Computed values

Compound; Space group; System; Method; Remark; Result
α-gallium nitride; -; S dopant on a N site paired with a Ga vacancy (S_N–V_Ga), M_tot = 2 μ_B at q = 0, M_tot = 1 μ_B at q = -1; DD-r2SCAN; -; "transition level above valence band (0/-1) 1.82 eV; transition level below conduction band (0/-1) 1.88 eV"
reaction SiH₂I₂* → SiH₂I* + I* on Ni-terminated δ-Ni₂Si(100) (axes b < a < c) precovered with 13.4 Si per nm²; -; periodic surface cell of 1.05 square nanometres; r2SCAN+rVV10//rev-vdW-DF2; "the same calculation in rev-vdW-DF2 missed its lab check on clean surfaces' barriers; the surface itself rearranges; the saddle is mainly another motion than the bond's breaking; it binds differently on the clean surface"; energy of the transition state less that on the clean surface, both relative to the gas 2.11 eV
wurtzite aluminum nitride; P6₃mc, No. 186; Re dopant on an Al site (Re_Al), charge +2, spin 1, about C3v symmetry, nucleus: Al with 4 N at 1.87 to 1.96 Å, 3.22 Å from the atom with the most spin, mean of 3 alike; PBEsol on HSE06 geometries; the isotropic part lacks core polarization; "isotropic ²⁷Al hyperfine coupling a 9.13 MHz; axial ²⁷Al hyperfine coupling b (A∥ = a + 2b) 1.50 MHz"
the reaction RhCl(PF3)2* → RhCl(PF3)* + PF3* on Rh(100); -; -; harmonic transition-state theory on RPBE//rev-vdW-DF2; it probably has a faster way to split; "log10 of the backward rate constant in s⁻¹ (300 °C, per site at unit coverages) 7.5; log10 of the reaction probability per collision from the gas (300 °C) 0.0"
uncovered amorphous Al₂O₃ surface; -; one impact of a neutral 25 eV H atom, impinging along the normal, 0.1 Å from the highest Al atom, its line 0.10 Å from an Al 0.5 Å down from the top and 1.69 Å from an O at the top, 0 K slab; r2SCAN molecular dynamics; "one trajectory, not a mean; a learned potential made the glass"; "greatest depth of the H (below the host's highest atom, negative above it) -0.17 Å; closest approach of the projectile to any Al atom 0.69 Å; closest approach of the projectile to any O atom 1.71 Å; greatest recoil energy of any of the slab's Al atoms 3.00 eV; greatest recoil energy of any of the slab's O atoms 0.44 eV"
aqueous conversion of [Fe(C3H2O4)(OH)(H2O)2]⁻ (trigonal bipyramidal, quintet, ligand bound by 2 carboxyl O) to [Fe(C3H2O4)(OH)(H2O)]⁻ (tetrahedral, quintet, ligand bound by 2 carboxyl O); -; "balanced by liquid water; ligand, in any protonation state: malonate"; PBE0-D3(BJ)/SMD//B3LYP-D4 with no outer waters; not checked against measurements; standard Gibbs energy change at 25 °C 4.1 kJ/mol
hydroxylated α-cristobalite SiO₂(101) (single silanols, 4.9 OH/nm²); -; "C atom (in a molecule with no bond to the surface; bonded to 3 H and N) of intact adsorbed HNEtMe, coverage = 0.61/nm2"; PBEsol ΔSCF on r2SCAN+rVV10 geometries; "its lab check passed, but had no case like this; at best metastable, as a reacted form is lower"; core-level C 1s binding energy (from the vacuum level of the adsorbate-free surface, calibrated to one measured line) 291.64 eV
bare, unpassivated (110) GaAs; -; "C atom (bonded to 2 H, O and C; one of 4 alike) of intact adsorbed Si(OEt)4, coverage = 0.74/nm2"; HSE06 ΔSCF on r2SCAN+rVV10 geometries; "its lab check passed, but had no case like this; less sure, as electrons probably drifted into a level that the hole pulls down"; core-level C 1s binding energy (from the vacuum level of the adsorbate-free surface, calibrated to one measured line) 291.74 eV
(110) CuCl; -; reaction Cu* + Cl* + iPrOH(g) → Cu vacancy + Cu(OiPr)(g) + HCl(g) at a top Cu atom (originally bonded to 3 Cl), in-plane supercell area: 1.60 nm2; HSE06-D3(BJ)//r2SCAN+rVV10; "r2SCAN+rVV10 missed its lab check on which materials etch; the whole slab distorted, so it may not be the real surface"; overall reaction energy per atom removed 4.36 eV
hydroxylated monoclinic HfO₂(001) (bridging OH density 7.6 nm⁻²); -; "band of the Hf-O stretch of OH bonded to three Hf (the lower in wavenumber of 2 such; one mode per cell) at the reacting site before the step O-H* + O-HfCl3* → (O)2HfCl2* + HCl (earlier: HfCl4 binds at O-H and loses Cl as HCl; one surface proton had also moved), slab model with a cell area of 1.1 nm²"; r2SCAN+rVV10; less sure, as it couples to atoms that were held; share of the named motion in the band 69 %
gas-phase formation of SiH₂ISiCl₃ and SiCl₃I from SiH₂I₂ and Si₂Cl₆ by silylation; -; -; ωB97M-V//ωB97X-D3(BJ); -; "Eckart tunneling factor at the highest transition state (100 °C) 1; Eckart tunneling factor at the highest transition state (200 °C) 1; Eckart tunneling factor at the highest transition state (300 °C) 1; Eckart tunneling factor at the highest transition state (400 °C) 1"
aqueous Si-N bond-breaking etch reaction between two HF molecules and the Si(NHSiH₃)(NH₂)₂-NH₂ cluster model of SiN_x; -; with 3 extra water molecules treated explicitly, 1 mol L⁻¹ preassembled etchant, via an associative pathway; r2SCAN-D4/SMD//B3LYP-D4; this method missed its lab check; "Gibbs energy of the third transition state relative to the separated reactants (Si-O forms and H transfer, 25 °C) -43.8 kJ/mol; Gibbs energy of the fourth intermediate relative to the separated reactants (adduct, 25 °C) -73.0 kJ/mol; Gibbs energy of the fifth intermediate relative to the separated reactants (adduct, 25 °C) -63.6 kJ/mol; Gibbs energy of the fourth transition state relative to the separated reactants (H transfer, 25 °C) -63.8 kJ/mol; Gibbs energy of the sixth intermediate relative to the separated reactants (adduct, 25 °C) -124.5 kJ/mol; Gibbs energy of the fifth transition state relative to the separated reactants (Si-N breaks, 25 °C) -88.6 kJ/mol"